rev-vdW-DF2 predicts that a neutral Ga-on-Pt antisite (site 3 of 3) in La2YPt4Ga3 (space group C222) (30-atom cell, from the pure elements) (remark: doubtful: it includes the strain energy of another functional's geometry) has a defect formation energy of 1.40 eV.

DFT-PBEsol gives silver replacing gallium in wolframite-type gallium orthotantalate (1 in 4) a substitution energy of 5.88 eV.

DFT-r2SCAN gives P substituting for Se (site 2 of 4) in Cd3SSe2 (space group P3m1) (8.33% P) a lattice constant a of 4.260 Å, a lattice constant c of 21.00 Å, a mean distance from the doped site to its 4 nearest neighbours of 2.505 Å and a change in volume per atom of -0.740 %.

optB88-vdW gives RbK5AsBi (space group P-6m2) a density of states within about 0.4 eV of the Fermi level of 0.804 states/eV per atom.

optB88-vdW gives a 2D form of Pt<sub>3</sub>TiTeSe<sub>7</sub> (space group Cm) (1 layer) an energy of formation of -0.41 eV per atom.

DFT-HSE06 gives a (10-10) film of Li3LaAs2 (about 11 Å thick, with Cu for the outermost Li) a calculated smallest direct gap of 0.880 eV.

DFT-r2SCAN gives CaLa<sub>4</sub>Y (space group P4/mmm) a calculated band gap of 0.00 eV.

DFT-HSE06 predicts that the Ag<sub>7</sub>Cu<sub>3</sub> (010) surface (space group Amm2) (6.0 Å film) (remark: doubtful) has a density of states within about 0.2 eV of the Fermi level of 0.284 states/eV per atom.

DFT-HSE06 gives vanadium replacing titanium in TiSiC<sub>2</sub> (space group Pmc2<sub>1</sub>) (1 in 8) a calculated widest gap near the Fermi level of 1.221 eV and a calculated gap between filled and empty levels of 0.000 eV.

DFT-r2SCAN predicts that Pd<sub>2</sub>CuSn (space group Fm-3m) has a volume of 15.4 Å³ per atom.

DFT (LDA) predicts that a neutral native aluminum interstitial in Sc<sub>2</sub>AgAl<sub>2</sub> (space group P4/mbm) (30-atom cell, from the pure elements) (remark: doubtful: it includes the strain energy of another functional's geometry) has a defect formation energy of -0.76 eV.

DFT-r2SCAN gives the LiFePb<sub>2</sub>O<sub>6</sub> (001) surface (space group C2/c) (8.5 Å film) (remark: not the ground state) a work function of 5.70 eV.